formula, space group, case, method, remark, result
N_O in a-InGaZnO4, -, "O site whose first coordination shell was Zn at 1.92, 1.95 and 2.22 Å plus In at 2.09 Å", HISS, "a learned potential made the glass; not checked against measurements, and a related check on crystals missed; one site in one model", "O vacancy filling energy relative to ½N2 (q = 0 empty, q = -1 filled, E_F at the CBM, negative if exothermic) 0.20 eV; O vacancy filling energy relative to ½N2 (q = +2 empty, q = -1 filled, E_F at the CBM, negative if exothermic) -0.89 eV"
formation of Al(N(CH3)2)2Br* and TaBr4* from Al(N(CH3)2)2* and TaBr5* on the Al termination of Al3Ta(110), -, -, harmonic transition-state theory on optB88-vdW//rev-vdW-DF2, "the same calculation in rev-vdW-DF2 missed its lab check on barriers; only an estimate, as no saddle converged; further bonds break past the saddle", "log10 of the forward rate coefficient in s⁻¹ per surface site at 200 °C, for unit coverages of the reactants 12.2; log10 of the forward rate coefficient in s⁻¹ per surface site at 300 °C, for unit coverages of the reactants 12.2; log10 of the forward rate coefficient in s⁻¹ per surface site at 400 °C, for unit coverages of the reactants 12.3; base-10 logarithm of the per-site reverse rate constant in s⁻¹ at 300 °C and unit coverages -2.3"
α-quartz silicon dioxide, -, "(S(O) + V(Si)) complex, charge -2, atom: Si with 4 O at 1.64 to 1.90 Å and 1 S at 2.13 Å, 1.8 Å from the defect", r2SCAN ΔSCF, such values missed their lab check; the frozen core may make Si's shifts 10 to 20% too large, change in silicon 2p binding energy from its perfect-crystal value -2.25 eV; initial-state term of ΔE_B(Si 2p) (defective minus perfect crystal) -1.66 eV; final-state contribution to the Si 2p core-level shift relative to the perfect crystal -0.59 eV
"amorphous Si3N4 film surface with NH2 and NH site densities of 4.3 and 4.3 nm⁻², respectively", -, "reaction N-H* + HfCp(NMe2)3 → N-Hf(C5H5)(NMe2)2* + HNMe2 (HfCp(NMe2)3 = (cyclopentadienyl)tris(dimethylamido)hafnium) at a full inhibitor layer of hexafluoroacetylacetone (enol) (bound by Hhfac + NH2* → C5HO2F6* + NH3; 1.7 per nm²), 1.16 nm² supercell, gas pressure 10 Pa", transition-state theory on optB88-vdW//r2SCAN+rVV10, not checked against measurements; an unconfirmed saddle; its edge-sharing tetrahedra may be unusually reactive; one patch of a glass that a learned potential made; the slab has a lower form; with estimated vibrations, Arrhenius activation energy of the reaction from the adsorbed state at 250 °C 1.86 eV; log10(k/s⁻¹) from the adsorbed state at 250 °C -6.9; log10 of the fraction of impinging molecules that react at 250 °C -21.0
clean (110) surface of RuAl, -, "surface Ru atom (bonded to 6 Al and 4 Ru, and to C and Ru of the adsorbate; 0.1 Å above the adsorbate-free surface's top heavy atom) beside reacted RuCp2 (split into C10H9Ru (on Al and Ru) and H (on Ru)), coverage = 1.00/nm2", PBEsol ΔSCF on r2SCAN+rVV10 geometries, "its lab check passed, but had no case like this; its calibration, in a metal, may not carry over; other products may be lower", "Ru 3d5/2 BE (vs. E_F, one-point calibration to experiment) 278.83 eV"
diamond cubic Si, Fd-3m, "B on Si's site next to interstitial Si, in its lowest form at each charge", DFT (r2SCAN), -, "transition level ε(+/-) measured from the VBM 0.63 eV; pressure derivative of the (+1/-1) level position above the valence-band maximum 13 meV/GPa; pressure dependence of the (+1/-1) level depth below E_C, d(E_C − E_T)/dP -31 meV/GPa"
surface reaction C2H5* + O* ⟶ CH3CH* + OH* on the Ru(10-11) slab, -, -, RPBE//rev-vdW-DF2, -, transition-state energy relative to the separately adsorbed reactants 1.28 eV
reaction Mo((CH3)3CN)* → Mo* + (CH3)3CN* on Mo(110) precovered with 10.7 O per nm², -, cell cross-section 1.12 nm^2, optB88-vdW//rev-vdW-DF2, "the same calculation in rev-vdW-DF2 missed its lab check on clean surfaces' barriers; the layer rearranges into a higher form than its reference, and a lower one may exist; the layer has a lower arrangement that the search missed; no saddle, and the path may rise further", ΔE_max of the proposed path vs. adsorbed reactant 0.31 eV
amorphous Al2O3 surface bearing 7.2 OH groups per nm², -, "reaction MoCl5 → MoCl4* + Cl* at a full inhibitor layer of butylsilane (bound by SiH3(nBu) + H* → SiC4H11* + H2; 2.7 per nm²), less one molecule per cell,, simulation cell cross-section 1.11 nm²", HSE06-D3(BJ)//r2SCAN+rVV10, "not checked against measurements; from a constrained structure, not a true saddle; one patch of a glass that a learned potential made; the constraint may raise the top; the slab has a lower form", "E_TS − E(separated reactants) -1.02 eV; surface reaction barrier starting from the adsorbed state 0.42 eV; change in transition-state energy on inhibition, inhibited minus uninhibited, most favourable site on each surface 0.94 eV"
gas-phase reaction Bi(SiMe3)3 → Bi(SiMe3)2 + SiMe3, -, -, a collision-limit estimate on ωB97M(2)//PBE0-D3(BJ), not checked against measurements, upper limit of log10 k∞ (k∞ in s⁻¹) at 200 °C -6.5; upper limit of log10 k∞ (k∞ in s⁻¹) at 300 °C -1.8; upper limit of log10 k∞ (k∞ in s⁻¹) at 400 °C 1.5
amorphous HfO2 surface bearing 6.7 OH groups per nm², -, "reaction Hf(NMe2)4 → HfC8H24N4(H)* (in which the surface's O-H bond parts, with what it took from the surface in brackets; Hf(NMe2)4 = tetrakis(dimethylamido)hafnium) at a full inhibitor layer of CF3COOH (bound by CF3COOH + OH* → C2O2F3* + H2O; 4.2 per nm²), 1.19 nm² supercell, gas pressure 10 Pa", transition-state theory on r2SCAN+rVV10, "not checked against measurements; from a constrained structure, not a true saddle; one patch of a glass that a learned potential made; the true top may be higher; with estimated vibrations", base-10 logarithm of the Arrhenius A factor for reaction from the adsorbed precursor state in s⁻¹ at 250 °C 9.9
reaction Ni(CH3CH(CH3)NCHCNCH(CH3)CH3)(iPr-dad)* → Ni(iPr-dad)* + CH3CH(CH3)NCHCNCH(CH3)CH3* on Si-terminated NiSi2(111), -, "iPr-dad: 1,4-diisopropyl-1,4-diazabutadiene", rev-vdW-DF2, -, Ni-N bond length in the transition state (breaking bond) 2.69 Å; magnitude of the TS imaginary frequency with the slab atoms held fixed 168 cm-1; transition-state net Bader charge of the adsorbate -2.75 e; ΔZPE‡ (forward) -0.02 eV